formula; symmetry; case; method; computed band gap [eV]
KTlZn2P2 (potassium thallium zinc phosphide); P-3m1; with the lattice vectors of RbTlZn2P2; DFT-HSE06; 1.10